First-principles data

r²SCAN run on rhombohedral RaSn(BO3)2 (R-3, No. 148) finished: B quadrupolar coupling magnitude = 2.69 MHz, highest-frequency B NQR line = 1.35 MHz, EFG Vzz (O) = 8.09 ×10²¹ V/m², EFG asymmetry parameter η at the O site = 0.98, O quadrupolar coupling magnitude = 5.01 MHz, highest-frequency O NQR line = 1.33 MHz
r²SCAN run on Sc3Ru2PtGa3 (P-62m) finished: Ru quadrupolar coupling magnitude = 67.7 MHz, highest-frequency Ru NQR line = 20.3 MHz, EFG Vzz (Ga) = 4.18 ×10²¹ V/m², EFG asymmetry parameter η at the Ga site = 0.25, Ga quadrupolar coupling magnitude = 17.3 MHz, highest-frequency Ga NQR line = 8.73 MHz
r²SCAN run on CaPt5Sb2 (Immm) finished: Sb quadrupolar coupling magnitude = 224 MHz, highest-frequency Sb NQR line = 66.6 MHz
r²SCAN run on orthorhombic Sr2CoCuSn4 (Amm2, No. 38) finished: Cu quadrupolar coupling magnitude = 10.5 MHz, highest-frequency Cu NQR line = 5.33 MHz
r²SCAN run on orthorhombic Mn2Ru3Al (Cmmm, No. 65) finished: Al quadrupolar coupling magnitude = 1.52 MHz, highest-frequency Al NQR line = 0.451 MHz
r²SCAN run on monoclinic Sc2PdZn6 (C2/m, No. 12) finished: Pd quadrupolar coupling magnitude = 27.0 MHz, highest-frequency Pd NQR line = 7.84 MHz
r2SCAN+rVV10 run on triclinic C9H15NOS (P-1, No. 2) finished: N quadrupolar coupling magnitude = 5.02 MHz, highest-frequency N NQR line = 3.79 MHz, EFG Vzz (S) = 15.9 ×10²¹ V/m², EFG asymmetry parameter η at the S site = 0.48, S quadrupolar coupling magnitude = 26.7 MHz, highest-frequency S NQR line = 13.8 MHz
r²SCAN run on monoclinic Ti6As2O (C2/m, No. 12) finished: O quadrupolar coupling magnitude = 1.49 MHz, highest-frequency O NQR line = 0.430 MHz
r²SCAN run on tetragonal TaV2Mn3 (P4/mmm, No. 123) finished: V quadrupolar coupling magnitude = 0.750 MHz, highest-frequency V NQR line = 0.161 MHz
r²SCAN run on EuScAs (I4/mmm) finished: Sc quadrupolar coupling magnitude = 6.22 MHz, highest-frequency Sc NQR line = 1.21 MHz, EFG Vzz (As) = -0.64 ×10²¹ V/m², EFG asymmetry parameter η at the As site = 0.00, As quadrupolar coupling magnitude = 4.79 MHz, highest-frequency As NQR line = 2.40 MHz
r²SCAN run on ZrAsSe (P4/nmm) finished: As quadrupolar coupling magnitude = 131 MHz, highest-frequency As NQR line = 65.6 MHz, EFG Vzz (Se) = -4.72 ×10²¹ V/m², EFG asymmetry parameter η at the Se site = 0.00
r²SCAN run on orthorhombic MnZnB (Cmcm, No. 63) finished: Zn quadrupolar coupling magnitude = 9.49 MHz, highest-frequency Zn NQR line = 2.84 MHz, EFG Vzz (B) = -0.53 ×10²¹ V/m², EFG asymmetry parameter η at the B site = 0.32, B quadrupolar coupling magnitude = 0.524 MHz, highest-frequency B NQR line = 0.266 MHz
r²SCAN run on La6InBi (P4/mmm) finished: Bi quadrupolar coupling magnitude = 24.6 MHz, highest-frequency Bi NQR line = 4.10 MHz
r2SCAN+U+rVV10 run on orthorhombic Rb2KTiBr6 (Pmmn, No. 59) finished: K quadrupolar coupling magnitude = 1.04 MHz, highest-frequency K NQR line = 0.549 MHz, EFG Vzz (Ti) = 8.62 ×10²¹ V/m², EFG asymmetry parameter η at the Ti site = 0.07, Ti quadrupolar coupling magnitude = 51.5 MHz, highest-frequency Ti NQR line = 11.0 MHz
r2SCAN+U run on CaNiTi2O6 (C2/c) finished: Ni quadrupolar coupling magnitude = 8.69 MHz, highest-frequency Ni NQR line = 4.43 MHz, EFG Vzz (Ti) = -6.01 ×10²¹ V/m², EFG asymmetry parameter η at the Ti site = 0.41, Ti quadrupolar coupling magnitude = 35.9 MHz, highest-frequency Ti NQR line = 7.56 MHz
r2SCAN+U run on MnGaAm2O6 (P21/c) finished: Ga quadrupolar coupling magnitude = 38.9 MHz, highest-frequency Ga NQR line = 20.8 MHz
r²SCAN run on orthorhombic CaB2C6 (Fmm2, No. 42) finished: B quadrupolar coupling magnitude = 3.25 MHz, highest-frequency B NQR line = 1.63 MHz
r2SCAN+U run on tetragonal SrLaMo2O8 (I-4, No. 82) finished: La quadrupolar coupling magnitude = 23.1 MHz, highest-frequency La NQR line = 4.95 MHz
r2SCAN+rVV10 run on MnMoS4 (Cmm2) finished: Mo quadrupolar coupling magnitude = 5.08 MHz, highest-frequency Mo NQR line = 1.49 MHz
r2SCAN+rVV10 run on tetragonal NaLi2TlI4 (I-42m, No. 121) finished: Li quadrupolar coupling magnitude = 0.038 MHz, highest-frequency Li NQR line = 0.019 MHz, EFG Vzz (Tl) = -5.63 ×10²¹ V/m², EFG asymmetry parameter η at the Tl site = 0.00, EFG Vzz (I) = -7.19 ×10²¹ V/m², EFG asymmetry parameter η at the I site = 0.48
r2SCAN+U run on rhombohedral Ba7Ca2Mn3V2O20 (R-3m, No. 166) finished: V quadrupolar coupling magnitude = 2.09 MHz, highest-frequency V NQR line = 0.448 MHz
r²SCAN run on tetragonal CaZn2GaAl (I-4m2, No. 119) finished: Zn quadrupolar coupling magnitude = 9.15 MHz, highest-frequency Zn NQR line = 2.71 MHz, EFG Vzz (Ga) = -2.57 ×10²¹ V/m², EFG asymmetry parameter η at the Ga site = 0.00, Ga quadrupolar coupling magnitude = 10.6 MHz, highest-frequency Ga NQR line = 5.32 MHz
r2SCAN+rVV10 run on tetragonal Ba2Pd4BiSb3 (P-4m2, No. 115) finished: Bi quadrupolar coupling magnitude = 629 MHz, highest-frequency Bi NQR line = 105 MHz
r²SCAN run on tetragonal CoRu4Ir4 (I4/mmm, No. 139) finished: Ru quadrupolar coupling magnitude = 24.0 MHz, highest-frequency Ru NQR line = 7.16 MHz